compound & case & functional & result \\
\hline
AlSb (110) surface, otherwise clean & reaction CH3* + H* → CH4(g) (recombinative desorption) at two bonded surface atoms (Al-CH3 and Sb-H), 1.61 nm² slab cell & r2SCAN+rVV10 & R(C-H) in the transition-state geometry, new bond 1.61 angstrom; d(Al–C) at the TS (bond cleaved) 2.09 angstrom; d(Sb–H) at the TS (bond cleaved) 2.00 angstrom; lower-bound estimate of the transition structure's imaginary frequency 998 cm^-1 \\
H/InN(0001) & reaction Ga(CH3)3(g) + H* → Ga(CH3)2* + CH4(g) (exchange with a surface group; the molecule's C atom bonds to the surface group's H atom, and the rest of the molecule stays on the surface) at a surface In atom, H-covered to 0.75 monolayer, 1.30 nm² periodic surface cell & r2SCAN+rVV10 & R(C-H) in the transition-state geometry, new bond 1.66 angstrom; d(Ga–C) at the TS (bond cleaved) 2.15 angstrom; d(In–H) at the TS (bond cleaved) 2.18 angstrom; lower-bound estimate of the transition structure's imaginary frequency 1086 cm^-1 \\